Simulation summary

| Compound | Symmetry | Case | Method | Remark | Result |
|---|---|---|---|---|---|
| Ru | P63/mmc | cleavage through a sheet of Al on Ru sites in the (0001) plane, 7.9 Al per nm² or 1 per 2 primitive cells of the plane, neutral cell, cut between atomic planes 2.13 Å apart | r2SCAN meta-GGA | r2SCAN probably overstates the clean faces' magnetism | cohesive stress at a rigid separation of 0.25 Å 27.1 GPa; cohesive stress at a rigid separation of 0.45 Å 33.2 GPa; cohesive stress at a rigid separation of 0.54 Å 33.7 GPa; cohesive stress at a rigid separation of 0.65 Å 33.1 GPa; cohesive stress at a rigid separation of 0.9 Å 28.2 GPa; cohesive stress at a rigid separation of 1.4 Å 16.6 GPa |
| Cu | Fm3̄m | (100) cleavage with Ni replacing Cu atoms at the fracture plane, Γ_Ni = 3.92 nm⁻² (1 per 4 primitive 2D cells), cell charge q = 0, cleaved between atomic planes spaced by 1.79 Å | r2SCAN meta-GGA | - | cohesive stress at a rigid separation of 0.25 Å 19.3 GPa; cohesive stress at a rigid separation of 0.45 Å 24.5 GPa; cohesive stress at a rigid separation of 0.57 Å 25.4 GPa; cohesive stress at a rigid separation of 0.65 Å 24.9 GPa; cohesive stress at a rigid separation of 0.9 Å 22.3 GPa; cohesive stress at a rigid separation of 1.4 Å 13.6 GPa |
| CoSi2 | Fm-3m | cleavage through a sheet of interstitial O in the (111) plane, fluorite-type structure, 2.05 O per nm² or 1 per 4 primitive cells of the plane, neutral cell, cut between atomic planes 1.53 Å apart, with Si outermost on both sides | r2SCAN meta-GGA | - | cohesive stress at a rigid separation of 0.25 Å 26.9 GPa; cohesive stress at a rigid separation of 0.45 Å 30.8 GPa; cohesive stress at a rigid separation of 0.65 Å 28.1 GPa; cohesive stress at a rigid separation of 0.9 Å 22.2 GPa; cohesive stress at a rigid separation of 1.4 Å 9.40 GPa; cohesive stress at a rigid separation of 2.2 Å 2.05 GPa |